DFT results

Calculations on an H atom (neighbours Zn at 1.59 Å (which has 3 O), Zn at 1.88 Å (3 O), In at 2.17 Å (5 O); nearest O at 2.43 and 2.53 Å) at interstitial H (charge -1; as H on metal; nearest metals Zn at 1.6 Å, Zn at 1.9 Å, In at 2.2 Å, Zn at 3.0 Å and In at 3.4 Å) in amorphous In-Zn oxide (In:Zn = 1:2) with HSE06 on r2SCAN geometries (remark: such values missed their lab check, which had only other elements; a learned potential made the glass; usually not the lowest form at this charge; the sign means little, as η is near 1) yield a ²H quadrupole coupling C_Q (eQV_zz/h) of -0.050 MHz and an electric-field-gradient (EFG) asymmetry η of 0.83. Calculations on O diffusion along the Σ5 (310)[001] symmetric tilt grain boundary in fcc Ir with DFT-r2SCAN (remark: this method missed its lab check) yield an O_i migration barrier, [001] direction of 1.42 eV and an O_i migration barrier, [13̄0] direction of 1.03 eV. Calculations on the point defect Sb_Al in rhombohedral LaAlO₃ (space group R3̄c, no. 167) (net spin moment: 1 μB for charge +1, 0 μB for charge 0) with DD-r2SCAN (remark: one charge is never the lowest (negative U)) yield a total mass-weighted distortion ΔQ (+1/0) of 4.75 amu^½ Å and a maximum ionic displacement between the +1 and 0 charge states of 0.47 Å. Calculations on AlCl₃ on Al-terminated θ-CuAl₂(001) at a dmap precoverage of 2.2 per nm² (1.83 nm² cell, dmap: 1-dimethylamino-2-propoxide) with rev-vdW-DF2 (remark: the surface itself rearranges; the layer rearranges into a higher form than its reference, and a lower one may exist) yield a ΔΦ_ads of 0.66 eV and a maximum harmonic vibrational wavenumber of the adsorbate of 409 1/cm. With r2SCAN+rVV10, we obtain for the etch step Cl(g) → Cl (on the site's own Si), with the surface's Si-Si and Si-Si (the named bond) parted, and Si-Cl formed (the first reaction of Cl• near the Si-Si back bond of (*Si)2SiCl2; once the site has reacted with 1 Cl2) on Si(111) covered by 1 ML Cl (one per top Si atom) (simulation cell with a 1.15 nm² cross-section parallel to the surface) (remark: this method missed its lab check on barriers; an adsorbed atom starts beneath the surface; another bond may react more easily; includes the strain of a crowded layer; its electronic state is in doubt; semilocal DFT tends to lower or remove radicals' barriers) an Eb,rev of 2.53 eV. With r2SCAN molecular dynamics, we obtain for the recoil ejection of Cl from the surface of initially adsorbate-free Al(100) slab with Cl added at an areal density of 0.8 nm⁻² (outermost surface Cl, 2-fold coordinated to Al, kicked straight out along the normal, lateral cell area 1.27 nm², 0 K) (remark: this method missed its lab check on differences between elements' cohesive energies; the fragment may still share charge with the slab where its flight was stopped) a recoil energy threshold of 3.88 eV and a threshold recoil energy as a multiple of the removal energy without relaxation of 1.13. Calculations on the gas-phase ion-pair formation e⁻ + ScCl2(NHtBu) → ScCl(NHtBu)⁺ + Cl⁻ + e⁻ with ωB97M-V//ωB97X-D3(BJ) (remark: not checked against measurements) yield an Eth (thermochemical, 0 K) of 7.53 eV. Calculations on an ordered monolayer of the carboxylic acid C12H24O3 (R-COOH → RCOO* + ½ H2, R = 11-hydroxyundecyl) on bare TiN(100) (4.48 molecules per nm², 2 per cell) with optB88-vdW on rev-vdW-DF2 geometries (remark: this kind of calculation missed its lab check; such changes were mostly too negative; noisy by about 0.05 eV) yield a work function shift ΔΦ on coating of 0.15 eV. With DFT-r2SCAN, we obtain for CdTe (space group F-43m) doped with 9.0×10²⁰ cm⁻³ Cl occupying 6.25% of the Te sublattice (neutral dopants in a periodic supercell, lattice constants fixed at the undoped r2SCAN+rVV10 values, without SOC) (remark: not checked against measurements) an EF relative to the CB edge (undoped host, rigid bands, equal number of added electrons) of 1.141 eV and a rigid-band DOS at EF of the host at the same n-type carrier concentration of 5.1e+21 per eV per cm³. Calculations on aqueous H₃O⁺-assisted acid hydrolysis of the Si-H bond in the Si model cluster Si(SiH₃)(OH)₂-H (3 more waters included explicitly, 1 mol dm⁻³ etchant, proceeds directly with no adduct) with r2SCAN-D4/SMD//B3LYP-D4 (remark: this method missed its lab check; probably too high, as the hydronium must stay beside the bond) yield a Gibbs free energy of activation ΔG‡ at 25 °C for the greatest climb from the reactants or any previously reached minimum of 91.3 kJ/mol and a base-10 logarithm of the per-bond Eyring rate in s⁻¹ at 25 °C and an etchant concentration of 1 mol L⁻¹ of -3.2. Calculations on the reaction Ge-Se + H2O → Ge-OH + H-Se of one molecule with one Ge-Se bond in amorphous GeSe network (at one 2.47 Å bond picked as typical, with the attacked Ge bonded to 2 Se and 2 Ge, and the leaving Se to 3 Ge at angles of 111° and 116° to the bond) with r2SCAN on r2SCAN+rVV10 geometries (remark: not checked against measurements; a learned potential made the glass) yield a pre-reactive complex energy relative to the separated reactants (free molecule and empty glass) of 0.01 eV. Calculations on an O atom (of a hydroxyl; neighbours Zn at 2.05 Å (which has 4 O), In at 2.23 Å (6 O), In at 2.27 Å (4 O); H at 0.974 Å; 0.97 Å from the defect) at interstitial H (charge -1; as a hydroxyl; nearest metals In at 2.6 Å, Zn at 2.7 Å, In at 2.7 Å, Zn at 2.9 Å and Zn at 2.9 Å) in a-In-Zn-O (cation ratio In:Zn = 1:3) with LAK ΔSCF on r2SCAN geometries (remark: a learned potential made the glass; it may ionize in a larger cell; metals trap two of the electrons, and in HSE06 such forms are almost never as stable as charge +1; includes a lasting rearrangement of the glass; without the cell's charged background, about 0.2 eV higher per unit of positive charge) yield an O 1s XPS binding energy shift vs. the mean over O atoms in the defect-free film of 1.63 eV.